formula & symmetry & system & method & result \\
\hline
copper cobalt fluoride Cu3CoF8 & P1, #1 & - & r2SCAN+U & formation energy -1.89 eV/atom \\
BaMn2FeSi2O9 & C2, #5 & - & r2SCAN+U & volume 12.6 Å³/atom \\
FeV2O6 & C2/m & - & r2SCAN+U shifted to the HSE06 gap & refractive index at long wavelengths 2.42; electronic permittivity 5.84; refractive index at 589 nm 2.64; birefringence at long wavelengths 0.244; birefringence at 589 nm 0.340; onset of direct absorption at 1 per μm 2.17 eV \\
Ba2B6O9(OH)4 & P21, #4 & - & r2SCAN & electron effective mass 0.62 m_e \\
C4H4B2N20 & P-1, #2 & - & r2SCAN+rVV10 shifted to the HSE06 gap & refractive index at 589 nm (at 37° from b) 1.84; refractive index at 589 nm (nearly perpendicular to the bc plane) 1.96; refractive index at 589 nm (at 13° from c) 2.02 \\
calcium rhenium oxide Ca11Re4O24 & I41, #80 & - & HSE06 & computed band gap 0.79 eV \\
Mo2Te3S & P3m1 & - & r2SCAN+rVV10 & nearest neighbours (Mo–S) 2.46 Å; nearest neighbours (Mo–Te) 2.70 Å \\
TaFe2Ni9 intermetallic & P4/mmm, #123 & - & r2SCAN & states at the Fermi level per eV per atom of its element (Ta 5d) 0.26; states at the Fermi level per eV per atom of its element (Fe 3d) 0.23; states at the Fermi level per eV per atom of its element (Ni 3d) 0.50 \\
francium europium antimonide FrEuSb & P4/nmm, #129 & 121Sb nuclear gamma resonance (NGR) spectrum & r2SCAN+rVV10 & isomer shift against InSb (Sb) 1.17 mm/s; quadrupole coupling (Sb) -2.20 mm/s; field gradient Vzz (Sb) 5.02 ×10²¹ V/m²; field gradient's asymmetry (Sb) 0.00 \\
francium chromium bromide Fr2CrBr4 & I4/mmm, #139 & - & r2SCAN+U+rVV10 & daylight through a 10 nm film 98 %; width of hyperbolic range 0.27 eV; mean interband ε2 from 800 to 2500 nm 1.2 \\
CoNi2Cu & P4/mmm & - & r2SCAN & plasma frequency 6.72 eV; rms Fermi velocity 4.97 ×10⁵ m/s; resistivity times mean free path 6.87 ×10⁻¹⁶ Ω m²; lowest plasma frequency 6.59 eV; highest plasma frequency 6.78 eV; resistivity times mean free path along best axis 6.45 ×10⁻¹⁶ Ω m² \\
Th3BSe2 & C2/m, #12 & - & r2SCAN+rVV10 & interband ε2 (0.5 eV) 59; interband ε2 (0.75 eV) 46; interband ε2 (1 eV) 29; interband ε2 (1.25 eV) 13; interband ε2 (1.5 eV) 8.0; interband ε2 (2 eV) 8.1 \\
sodium barium lead bromide Na2BaPbBr6 & R3, #146 & - & r2SCAN+rVV10 & nearest neighbours (Na–Br) 2.88 Å; nearest neighbours (Pb–Br) 3.03 Å; nearest neighbours (Ba–Br) 3.18 Å \\
Ba3Pd4Ag2 intermetallic & C2/m, #12 & - & r2SCAN & mean interband ε2 from 800 to 2500 nm 20 \\
NH4NiMoSe4 & P1 & - & r2SCAN+rVV10 & electron density of states mass 3.3 m_e; effective density of conduction states at 300 K 1.5e+20 per cm³; distance to the next conduction band of its spin 0.55 eV; hole mass 1.9 m_e; hole density of states mass 3.4 m_e; effective density of valence states at 300 K 1.6e+20 per cm³ \\
lanthanum magnesium boride LaMgB & Cmcm, #63 & - & r2SCAN & field gradient Vzz (La) 30.1 ×10²¹ V/m²; field gradient's asymmetry (La) 0.07; quadrupole coupling size (La) 150 MHz; highest NQR line (La) 32.1 MHz; field gradient Vzz (Mg) -0.36 ×10²¹ V/m²; field gradient's asymmetry (Mg) 0.52 \\